Computed values

According to r2SCAN+rVV10, polar orthorhombic (Pca21) Hf0.5Zr0.5O2 with Ca on 3.12% of the cation sites and compensating vacancies on 1.56% of the O sites ((001) film at -1% biaxial strain, one quasi-random Zr16Hf15CaO63 cell) (remark: not checked against measurements) has a mean static k value at fixed strain of 22.2, an out-of-plane static dielectric constant at fixed strain of 24.4, an average ion-clamped dielectric constant ε_∞ of 4.84, a long-axis (a) static dielectric constant, strain-clamped of 19.3, an ε_22^S (static) of 23.0 and a static dielectric constant parallel to the polarization axis c at constant strain of 24.4.
At the r2SCAN+rVV10 level, tetragonal (P42/nmc) Hf0.5Zr0.5O2 with Lu on 18.8% of the cation sites and compensating vacancies on 4.69% of the O sites (stress-free, one quasi-random Hf13Zr13Lu6O61 cell) (remark: this method missed its lab check; nearer to cubic than to tetragonal) shows a mean static k value at fixed strain of 31.1, a lowest principal static dielectric constant at constant strain of 27.4, an intermediate principal static dielectric constant (strain-clamped) of 29.4 and a largest principal static dielectric constant at fixed strain of 36.6.
According to DFT (LDA), the polar Pca2₁ phase of ZrO2 with 6.25 cat.% Si ((001) growth plane, -2% biaxial strain, disorder represented by a single quasi-random Zr30Si2O64 supercell) (remark: not checked against measurements) has a mean static k value at fixed strain of 30.5, an out-of-plane static dielectric constant at fixed strain of 42.2, an average ion-clamped dielectric constant ε_∞ of 5.40, a long-axis (a) static dielectric constant, strain-clamped of 19.6, an ε_22^S (static) of 29.5 and a static dielectric constant parallel to the polarization axis c at constant strain of 42.2.
According to r2SCAN+rVV10, P21/c Hf0.5Zr0.5O2 with 6.25% of the cations replaced by Ga, charge-balanced by O vacancies at 1.56% site concentration (epitaxially strained to the (001) plane of the polar phase at -1% biaxial strain, in its own lowest-energy orientation, single Hf15Zr15Ga2O63 SQS) (remark: not checked against measurements) has a mean static k value at fixed strain of 18.3, a static κ normal to the film at fixed strain, long axis out-of-plane, 2-fold axis in-plane of 15.9, an average ion-clamped dielectric constant ε_∞ of 4.71, a lowest principal static dielectric constant at constant strain of 15.4, an intermediate principal static dielectric constant (strain-clamped) of 19.4 and a largest principal static dielectric constant at fixed strain of 20.1.
At the r2SCAN+rVV10 with PBEsol's Born charges and ε∞ level, perovskite-type SrTiO3 in which hafnium replaces 1 of the titanium atoms in 4 formula units (pseudomorphic (001) film on LaNiO3, P4 structure, pseudocubic setting a ≤ b, monodomain, 0 K, strain held fixed) (remark: this method missed its lab check; for one orientation of the dopants; the cell is polar, so this may be a frozen ferroelectric's response; omits the quantum motion that keeps real SrTiO3 non-polar) shows an orientationally averaged static dielectric constant of 48.4, a static ε_r perpendicular to the film surface of 39.9, a static κ along the a axis of 52.6, a static relative permittivity along the b axis of 52.6 and a static dielectric constant along c of 39.9.
According to r2SCAN+rVV10, dual cation-doped m-Hf0.5Zr0.5O2 (P21/c) with Al on 6.25% and Ge on 3.12% of cation sites and charge-compensating vacancies on 1.56% of O sites (unstressed, disorder represented by a single Zr15Hf14Al2GeO63 quasirandom cell) has a mean static k value at fixed strain of 18.4, a lowest principal static dielectric constant at constant strain of 15.9, an intermediate principal static dielectric constant (strain-clamped) of 18.7 and a largest principal static dielectric constant at fixed strain of 20.5.
According to DFT (LDA), Sr-doped polar orthorhombic Hf0.5Zr0.5O2 (Pca2₁) with Sr on 6.25% of cation sites and charge-compensating vacancies on 3.12% of O sites ((001) growth plane, -2% biaxial strain, disorder represented by a single quasi-random Hf15Zr15Sr2O62 supercell) (remark: not checked against measurements) has a mean static k value at fixed strain of 22.2, an out-of-plane static dielectric constant at fixed strain of 25.4, an average ion-clamped dielectric constant ε_∞ of 5.22, a long-axis (a) static dielectric constant, strain-clamped of 19.3, an ε_22^S (static) of 21.9 and a static dielectric constant parallel to the polarization axis c at constant strain of 25.4.
At the DFT-r2SCAN level, P42/nmc tetragonal HfO2, Ca on 6.25% of cation sites, compensating O vacancies on 3.12% of O sites (epitaxially strained to the (111) plane of the polar phase at 0% biaxial strain, in its own lowest-energy orientation, single Hf30Ca2O62 SQS) (remark: the same calculation in r2SCAN+rVV10 missed its lab check; the tetragonal cell is distorted, and is tetragonal only on average) shows a mean static k value at fixed strain of 27.5, an out-of-plane static permittivity at fixed strain, fourfold axis about 55° from the film normal of 27.2, a lowest principal static dielectric constant at constant strain of 23.5, an intermediate principal static dielectric constant (strain-clamped) of 27.7 and a largest principal static dielectric constant at fixed strain of 31.2.
According to DFT (LDA), P21/c HfO2 with 3.12% of the cations replaced by Sr, charge-balanced by O vacancies at 1.56% site concentration (epitaxially strained to the (111) plane of the polar phase at +1% biaxial strain, in its own lowest-energy orientation, single Hf31SrO63 SQS) (remark: not checked against measurements) has a mean static k value at fixed strain of 18.4, a static κ normal to the film at fixed strain, with the long axis about 55° and the 2-fold axis about 55° off the film normal and the normal in the obtuse angle of 19.9, an average ion-clamped dielectric constant ε_∞ of 5.11, a lowest principal static dielectric constant at constant strain of 16.1, an intermediate principal static dielectric constant (strain-clamped) of 18.9 and a largest principal static dielectric constant at fixed strain of 20.2.
At the r2SCAN+rVV10 level, P42/nmc tetragonal ZrO2, Er on 6.25% of cation sites, compensating O vacancies on 1.56% of O sites (epitaxially strained to the (111) plane of the polar phase at +2% biaxial strain, in its own lowest-energy orientation, single Zr30Er2O63 SQS) (remark: this method missed its lab check; the tetragonal cell is distorted, and is tetragonal only on average) shows a mean static k value at fixed strain of 36.4, an out-of-plane static permittivity at fixed strain, fourfold axis about 55° from the film normal of 27.2, a lowest principal static dielectric constant at constant strain of 20.3, an intermediate principal static dielectric constant (strain-clamped) of 33.3 and a largest principal static dielectric constant at fixed strain of 55.5.
According to DFT (LDA), polar orthorhombic (Pca21) ZrO2 with Ce on 6.25% of the cation sites ((111) film at 0% biaxial strain, one quasi-random Zr30Ce2O64 cell) (remark: not checked against measurements) has a mean static k value at fixed strain of 26.0, an out-of-plane static dielectric constant at fixed strain of 26.1, an average ion-clamped dielectric constant ε_∞ of 5.66, a long-axis (a) static dielectric constant, strain-clamped of 22.3, an ε_22^S (static) of 28.0 and a static dielectric constant parallel to the polarization axis c at constant strain of 27.9.
At the DFT-PBEsol level, anatase-type TiO2 containing 1 oxygen vacancy and 2 Ti-site Lu for every 16 formula units (lowest-energy configuration found, relaxed to zero stress, space group P1, parent anatase axes with a ≤ b, single domain at 0 K and constant strain) (remark: the same calculation in r2SCAN+rVV10 missed its lab check; functionals disagree on whether it's polar; the cell is polar, so this may be a frozen ferroelectric's response) shows an orientationally averaged static dielectric constant of 48.9, a static κ along the a axis of 69.1, a static relative permittivity along the b axis of 53.1 and a static dielectric constant along c of 24.6.
According to DFT-r2SCAN, the tetragonal P42/nmc phase of HfO2 with Gd (6.25% of cation sites) and Ti (3.12% of cation sites), charge-balanced by vacancies on 1.56% of the O sublattice (unstressed, disorder represented by a single Hf29Gd2TiO63 quasirandom cell) (remark: the same calculation in r2SCAN+rVV10 missed its lab check; the tetragonal cell is distorted, and is tetragonal only on average) has a mean static k value at fixed strain of 44.4, a lowest principal static dielectric constant at constant strain of 20.4, an intermediate principal static dielectric constant (strain-clamped) of 50.9 and a largest principal static dielectric constant at fixed strain of 61.8.
At the DFT-HSE06 level, dual cation-doped m-Hf0.5Zr0.5O2 (P21/c) with La on 6.25% and Ce on 3.12% of cation sites and charge-compensating vacancies on 1.56% of O sites (unstressed, disorder represented by a single Zr15Hf14La2CeO63 quasirandom cell) shows a mean static k value at fixed strain of 20.0, a lowest principal static dielectric constant at constant strain of 17.1, an intermediate principal static dielectric constant (strain-clamped) of 20.7 and a largest principal static dielectric constant at fixed strain of 22.2.
At the DFT-PBEsol level, polar orthorhombic (Pca21) Hf0.5Zr0.5O2 with Ce on 6.25% of the cation sites ((111) film at -1% biaxial strain, one quasi-random Hf15Zr15Ce2O64 cell) (remark: not checked against measurements) shows a mean static k value at fixed strain of 24.9, an out-of-plane static dielectric constant at fixed strain of 25.7, an average ion-clamped dielectric constant ε_∞ of 5.50, a long-axis (a) static dielectric constant, strain-clamped of 21.7, an ε_22^S (static) of 27.0 and a static dielectric constant parallel to the polarization axis c at constant strain of 25.9.
At the DFT (LDA) level, perovskite SrTiO3 with 2 Er substituting for Ti and 1 O vacancy per 4 formula units (stress-free Pm cell, most stable ordering found, pseudocubic frame with a ≤ b ≤ c, single-domain state at 0 K, strain held fixed) (remark: the same calculation in r2SCAN+rVV10 missed its lab check; omits the quantum motion that keeps real SrTiO3 non-polar) shows an orientationally averaged static dielectric constant of 20.7, a static κ along the a axis of 24.0, a static relative permittivity along the b axis of 21.5 and a static dielectric constant along c of 16.5.
At the r2SCAN+rVV10 level, tetragonal (P42/nmc) HfO2 (clamped to the polar phase's (011) plane at +2% biaxial strain, in its own lowest orientation) (remark: this method missed its lab check; the tetragonal cell is distorted, and is tetragonal only on average) shows a mean static k value at fixed strain of 28.3, an ε_⊥ at constant strain (4-fold axis in-plane) of 35.7, a lowest principal static dielectric constant at constant strain of 17.4, an intermediate principal static dielectric constant (strain-clamped) of 31.9 and a largest principal static dielectric constant at fixed strain of 35.7.
At the DFT-PBEsol level, P42/nmc tetragonal HfO2 containing 9.38% scandium and 9.38% phosphorus on the metal sites (unstressed, disorder represented by a single Hf26Sc3P3O64 quasirandom cell) (remark: the same calculation in r2SCAN+rVV10 missed its lab check; the tetragonal cell is distorted, and is tetragonal only on average; the cell is held, and may deform if free) shows a mean static k value at fixed strain of 34.7, a lowest principal static dielectric constant at constant strain of 23.4, an intermediate principal static dielectric constant (strain-clamped) of 33.3 and a largest principal static dielectric constant at fixed strain of 47.5.
At the DFT-PBEsol level, tetragonal (P42/nmc) HfO2 doped with 3.12 at.% Ti (cation basis) (unstressed, disorder represented by a single Hf31TiO64 quasirandom cell) (remark: the same calculation in r2SCAN+rVV10 missed its lab check; functionals disagree widely) shows a mean static k value at fixed strain of 80.2, a lowest principal static dielectric constant at constant strain of 18.4, an intermediate principal static dielectric constant (strain-clamped) of 108.6 and a largest principal static dielectric constant at fixed strain of 113.4.
At the r2SCAN+rVV10 level, monoclinic (P21/c) ZrO2 with La on 6.25% of the cation sites, Ce on 3.12% of the cation sites and compensating vacancies on 1.56% of the O sites (stress-free, one quasi-random Zr29La2CeO63 cell) shows a mean static k value at fixed strain of 21.3, a lowest principal static dielectric constant at constant strain of 17.9, an intermediate principal static dielectric constant (strain-clamped) of 22.5 and a largest principal static dielectric constant at fixed strain of 23.6.
According to DFT-r2SCAN, Gd-doped polar orthorhombic ZrO2 (Pca2₁) with Gd on 6.25% of cation sites and charge-compensating vacancies on 1.56% of O sites ((001) growth plane, +1% biaxial strain, disorder represented by a single quasi-random Zr30Gd2O63 supercell) (remark: not checked against measurements) has a mean static k value at fixed strain of 28.1, an out-of-plane static dielectric constant at fixed strain of 31.8, an average ion-clamped dielectric constant ε_∞ of 4.95, a long-axis (a) static dielectric constant, strain-clamped of 22.3, an ε_22^S (static) of 30.0 and a static dielectric constant parallel to the polarization axis c at constant strain of 31.8.
At the DFT-PBEsol level, an anatase cell of 16 TiO2 units with 1 of its titanium atoms replaced by cerium (stress-free, space group C2, the ideal anatase cell's axes a ≤ b, single domain at 0 K and fixed strain) (remark: the same calculation in r2SCAN+rVV10 missed its lab check; the cell is polar, so this may be a frozen ferroelectric's response) shows an orientationally averaged static dielectric constant of 64.0, a static κ along the a axis of 78.8, a static relative permittivity along the b axis of 78.8 and a static dielectric constant along c of 34.4.
According to DFT (LDA), P21/c Hf0.5Zr0.5O2 with 6.25% of the cations replaced by Y, charge-balanced by O vacancies at 1.56% site concentration (epitaxially strained to the (001) plane of the polar phase at +1% biaxial strain, in its own lowest-energy orientation, single Hf15Zr15Y2O63 SQS) (remark: not checked against measurements) has a mean static k value at fixed strain of 18.5, a static κ normal to the film at fixed strain, long axis out-of-plane, 2-fold axis in-plane of 15.6, an average ion-clamped dielectric constant ε_∞ of 5.06, a lowest principal static dielectric constant at constant strain of 15.4, an intermediate principal static dielectric constant (strain-clamped) of 19.7 and a largest principal static dielectric constant at fixed strain of 20.5.
According to r2SCAN+rVV10, Y-doped polar orthorhombic ZrO2 (Pca2₁) with Y on 6.25% of cation sites and charge-compensating vacancies on 1.56% of O sites ((001) growth plane, +2% biaxial strain, disorder represented by a single quasi-random Zr30Y2O63 supercell) (remark: not checked against measurements) has a mean static k value at fixed strain of 27.6, an out-of-plane static dielectric constant at fixed strain of 29.9, an average ion-clamped dielectric constant ε_∞ of 4.96, a long-axis (a) static dielectric constant, strain-clamped of 22.3, an ε_22^S (static) of 30.6 and a static dielectric constant parallel to the polarization axis c at constant strain of 29.9.